Computed values

crystal  symmetry  system  functional  remark  result  measured
Ni18Ge7Si2  R3m  (02-21) surface, no spin  r2SCAN  -  surface energy per unit area 1.88 J m-2  -
Ta2ReN  #166  (10-17)-oriented surface  r2SCAN  -  electron work function 4.21 eV  -
Ca23ThHfW7O48  #2  -  r2SCANh  -  V/N 13.0 Å3/atom  -
Li2HgGaAlS5  #5  -  r2SCAN  -  formation energy ΔEcp relative to the most competing phases 26 meV per atom  -
AlPS4  #112  -  r2SCAN+rVV10  -  theoretical density 2.14 g cm⁻³; formation energy ΔEcp relative to the most competing phases -17 meV per atom; cohesive energy per atom 3.95 eV per atom  -
CaCu2Te2  #166  -  optB86b-vdW  -  V/N 23.9 Å3/atom  -
Hf4WC5  #194  -  r2SCAN  -  ΔEf -0.89 eV per atom  -
Ti2RuCu  #123  -  r2SCAN  -  ΔEf -0.41 eV per atom  -
SrLu2O4  #62  -  HSE06  -  computed minimum direct band gap 5.30 eV  -
K3TaNb2O9  #147  -  the study of doping limits (r2SCAN, against HSE06's band edges)  -  p-type doping limit relative to the valence band maximum 1.35 eV  -
BaSiAs2  I-42d  -  HSE06  -  magnetic moment per atom 0.00 μB/atom  -
LaOs2B2  Fddd  (110) surface  r2SCAN  -  electron work function 4.27 eV  -
LiBiMg7Sn3O16  #1  -  r2SCAN  -  V/N 11.7 Å3/atom  -
CaO3  #113  -  r2SCAN+rVV10  -  ΔEf -1.53 eV per atom  -
Th2O2S  #164  -  PBEsol  -  incompressibility 158 GPa  -
Ag7Hg4AlSn3MoTe8Se8  #1  -  r2SCAN+rVV10  -  magnetic moment per atom 0.00 μB/atom  -
BN  #160  -  r2SCAN+rVV10  -  theoretical density 3.51 g cm⁻³; formation energy ΔEcp relative to the most competing phases 29 meV per atom; cohesive energy per atom 6.93 eV per atom  BN (hexagonal B12): density = 2.25 g/cm³ (X-ray density); BN (phase not stated): cohesive energy = 6.68 eV per atom (heats of formation)
LiZr3Pd2N  #123  -  r2SCAN  -  Wulff shape elongation 1; flatness of the equilibrium crystal shape 1.24; largest {hkl} Wulff area fraction 28 %; weighted surface energy γ̄ (Wulff shape) 1.42 J m-2; formation energy of a 5-nanometer particle -0.736 eV per atom; sphericity Ψ of the equilibrium particle shape 0.91  -
Cs3VO4  #62  -  r2SCAN  -  magnetic moment per atom 0.00 μB/atom  -
Hf2ZrNi2  C2/m  (20-1) surface, no spin  r2SCAN  -  electron work function 3.20 eV  -
Ac2CuO4  #129  -  r2SCAN  -  magnetic moment per atom 0.00 μB/atom  -
CsCu6O8  #83  -  r2SCAN  the magnetic order is undecided  magnetic moment per atom 0.00 μB/atom  -
Ca3Al2Ti3O12  #230  -  PBEsol  -  V/N 11.6 Å3/atom  -
Li2BaMg2GeTe2  #166  -  r2SCAN+rVV10  -  modulus of rigidity 27 GPa; elastic modulus (E) 66 GPa  -
ordered In0.875Ga0.125P  #216  (331)-oriented surface  r2SCAN+rVV10  may be polar  surface energy per unit area 1.04 J m-2  -
BaB38N38  P-1  (111) surface  r2SCAN+rVV10  perhaps lowered by a distortion  surface energy per unit area 1.84 J m-2  -
BaCaY2F10  #9  -  HSE06  -  computed electronic band gap 9.22 eV  -
Ir4SiTe7  #146  (10-11)-oriented surface, slab: large  the study of adsorption in BEEF-vdW (on RPBE's structures)  -  standard deviation of the hydrogen adsorption energy over the BEEF-vdW ensemble 0.08 eV; standard deviation of the oxygen adsorption energy over the BEEF-vdW ensemble 0.24 eV; BEEF-vdW ensemble standard deviation of E_ads(H) − E_ads(O) 0.23 eV  -
Ba4Y2O5  #123  (001)-oriented surface  r2SCAN+rVV10  -  electron work function 2.40 eV  -
PbCu6MnW8O32  #1  -  r2SCAN+U  -  theoretical density 7.80 g cm⁻³  -
RbZr2N3  #139  -  HSE06  -  magnetic moment per atom 0.00 μB/atom  -
BaSrI4  P2/m  -  r2SCAN+rVV10  -  theoretical density 4.21 g cm⁻³; formation energy ΔEcp relative to the most competing phases 65 meV per atom; cohesive energy per atom 3.62 eV per atom  -